Calculated properties

When Ca15 Cu1 O16 in No. 119 is calculated with r2SCAN0 (remark: the magnetic order is undecided), the net moment is 0.0 μB per atom.